gas-phase ion-pair formation e⁻ + ZrMeF → ZrMe⁺ + F⁻ + e⁻ by ωB97M-V//ωB97X-D3(BJ) (remark: not checked against measurements; a ground state's spin is unsure) → thermochemical threshold at 0 K 9.52 eV
gas-phase dissociative ionization e⁻ + GeCp(OH) → GeCp⁺ + OH + 2 e⁻ by PBE0-D3(BJ)//ωB97X-D3(BJ) (remark: not checked against measurements) → thermochemical threshold at 0 K 9.25 eV
gas-phase dissociative electron attachment e⁻ + CoCp(CNMe) → CoCp⁻ + CNMe, CNMe: methyl isocyanide by B2GP-PLYP-D3(BJ)//ωB97X-D3(BJ) (remark: not checked against measurements; a structure keeps a stray imaginary mode) → thermochemical threshold at 0 K 1.45 eV
the gas-phase dissociative electron attachment e⁻ + ZnEt(OH) → Zn(OH)⁻ + C2H5 by PBE0-D3(BJ)//ωB97X-D3(BJ) (remark: not checked against measurements) → thermochemical threshold at 0 K 1.38 eV
dissociative electron capture by Cu(OAc)<sub>2</sub> in the gas phase giving Cu(OAc) + OAc⁻ by PBE0-D3(BJ)//ωB97X-D3(BJ) (remark: not checked against measurements) → thermochemical threshold at 0 K 0.58 eV
electron-attachment-induced fragmentation of vapor-phase ZnFBr into ZnBr⁻ and neutral F by B2GP-PLYP-D3(BJ)//ωB97X-D3(BJ) (remark: not checked against measurements) → thermochemical threshold at 0 K 2.90 eV
gas-phase DEA pathway of CHF<sub>2</sub>CHF with CHF<sub>2</sub>⁻ as the ionic fragment and CHF as the neutral fragment, parent molecule: 1,2,2-trifluoroethyl radical by ωB97M-V//ωB97X-D3(BJ) (remark: not checked against measurements) → thermochemical threshold at 0 K 2.97 eV
the gas-phase dissociative ionization e⁻ + AsH2(SiMe3) → AsH(SiMe3)⁺ (rearranged) + H + 2 e⁻ by ωB97M-V//ωB97X-D3(BJ) (remark: not checked against measurements) → thermochemical threshold at 0 K 10.45 eV
gas-phase ion-pair formation e⁻ + B(NMe3) → B⁻ + NMe3⁺ + e⁻ by CCSD(T)//ωB97X-D3(BJ) (remark: not checked against measurements) → thermochemical threshold at 0 K 8.48 eV
reaction GaHF(g) + e⁻ → GaH(g) + F⁻(g) by B2GP-PLYP-D3(BJ)//ωB97X-D3(BJ) (remark: not checked against measurements) → thermochemical threshold at 0 K 0.70 eV
electron-impact ion-pair formation from gas-phase C<sub>2</sub>HF<sub>5</sub> producing CF<sub>3</sub>⁻ and CHF<sub>2</sub>⁺, parent molecule: pentafluoroethane by CCSD(T)//ωB97X-D3(BJ) (remark: not checked against measurements) → thermochemical threshold at 0 K 11.03 eV
the gas-phase dissociative electron attachment e⁻ + B(NH2)2 → B(NH2) + NH2⁻ by PBE0-D3(BJ)//ωB97X-D3(BJ) (remark: not checked against measurements) → thermochemical threshold at 0 K 3.62 eV
gas-phase dissociative ionization e⁻ + MoCp(CO)2 → Mo(CO)2 + Cp⁺ + 2 e⁻ by B2GP-PLYP-D3(BJ)//ωB97X-D3(BJ) (remark: not checked against measurements; a ground state's spin is unsure) → thermochemical threshold at 0 K 12.80 eV
reaction NbF<sub>5</sub>(g) + e⁻ → NbF<sub>4</sub>(g) + F⁻(g) by CCSD(T)//ωB97X-D3(BJ) (remark: not checked against measurements) → thermochemical threshold at 0 K 1.98 eV
the gas-phase dissociative electron attachment e⁻ + CoCp → Co + Cp⁻ by PBE0-D3(BJ)//ωB97X-D3(BJ) (remark: not checked against measurements) → thermochemical threshold at 0 K 1.10 eV
reaction ZrClBr<sub>3</sub>(g) + e⁻ → ZrClBr<sub>2</sub>⁺(g) + Br⁻(g) + e⁻ by PBE0-D3(BJ)//ωB97X-D3(BJ) (remark: not checked against measurements) → thermochemical threshold at 0 K 8.62 eV
dissociative electron ionisation of an isolated SnH<sub>2</sub>F molecule giving neutral SnH<sub>2</sub>, F⁺ and 2 outgoing electrons by PBE0-D3(BJ)//ωB97X-D3(BJ) (remark: not checked against measurements) → thermochemical threshold at 0 K 21.27 eV
gas-phase dissociative ionization e⁻ + ZrCl4(OMe2) → ZrCl4⁺ + Me2O + 2 e⁻ by r²SCAN-D4//ωB97X-D3(BJ) (remark: not checked against measurements) → thermochemical threshold at 0 K 11.77 eV
gas-phase DEA pathway of SnH<sub>2</sub>(OH<sub>2</sub>) with SnH<sub>2</sub>⁻ as the ionic fragment and H<sub>2</sub>O as the neutral fragment by CCSD(T)//ωB97X-D3(BJ) (remark: not checked against measurements) → thermochemical threshold at 0 K -0.72 eV
gas-phase dissociative electron attachment e⁻ + InH(NEtMe) → InH + NEtMe⁻ by ωB97M-V//ωB97X-D3(BJ) (remark: not checked against measurements) → thermochemical threshold at 0 K 0.48 eV
gas-phase dissociative electron attachment e⁻ + Mo(MeCp)(CO)(NO) → Mo(MeCp)(CO)⁻ + NO by ωB97M-V//ωB97X-D3(BJ) (remark: not checked against measurements; a ground state's spin is unsure) → thermochemical threshold at 0 K 2.38 eV
dissociative electron ionisation of an isolated GeBr<sub>2</sub>I molecule giving neutral GeBrI, Br⁺ and 2 outgoing electrons by PBE0-D3(BJ)//ωB97X-D3(BJ) (remark: not checked against measurements) → thermochemical threshold at 0 K 13.46 eV
the gas-phase dissociative ionization e⁻ + NC4H8 → C4H7N (SMILES C1=NCCC1) + H⁺ + 2 e⁻, parent molecule: the neutral radical of the pyrrolidino ligand by CCSD(T)//ωB97X-D3(BJ) (remark: not checked against measurements) → thermochemical threshold at 0 K 14.82 eV
the gas-phase dissociative electron attachment e⁻ + ZnEt(OSiH3) → Zn(OSiH3) + C2H5⁻ by ωB97M-V//ωB97X-D3(BJ) (remark: not checked against measurements) → thermochemical threshold at 0 K 3.27 eV